Computed values

DFT (PBEsol) run on ZrV3Si2Ge2 in Pm, on the lattice of ZrTi3Si2Ge2 finished: DOS within ~0.2 eV of EF = 0.939 states/eV per atom, largest atomic spin magnetic moment = 0.023 μ_B
HSE06@PBE run on Rb5Cl3Br2 in Immm, (001) plane strained biaxially by -0.5% finished: calculated band gap = 5.70 eV
SevenNet-0 (machine-learned potential) run on LiMnO2 in Fddd, (001) plane strained biaxially by -0.75% finished: strain energy per atom = 0.699 meV atom⁻¹, average in-plane stress (tensile positive) = -1.493 GPa
MS2 run on ScSbO3 in R-3 finished: electron band mass = 0.74 m_0
r2SCAN meta-GGA run on InGaAl2O6 in Pm (remark: doubtful: it includes the strain energy of another functional's geometry) finished: enthalpy of formation = -2.49 eV/atom
rSCAN run on Ru2N in R-3m finished: mean atomic volume = 11.0 A^3/atom
GFN1-xTB (tight binding) run on In8P3As5 in R3m finished: mean atomic volume = 27.5 A^3/atom
r2SCAN meta-GGA run on cubic CsPbCl3 in Pm-3m finished: harmonic mean of the directional hole effective masses = 0.213 m_0
PBE+D3(BJ) run on β-GaS in P6_3/mmc, (0001) plane strained biaxially by +0.8% finished: calculated lowest direct bandgap = 1.444 eV; vs measured: unstrained GaS (hexagonal, P63/mmc): smallest direct gap = 3.05 eV
GFN1-xTB (tight binding) run on GeSi5C6 in P3m1, at 6 GPa finished: mean atomic volume = 11.1 A^3/atom
DFT (PBE) run on Ga5InN6 in P3m1, +1% biaxial strain in the (0001) plane finished: mean atomic volume = 12.6 A^3/atom
r2SCAN meta-GGA run on Co2ZnO3 in C2/m, NM calculation finished: DOS within ~0.4 eV of EF = 0.674 states/eV per atom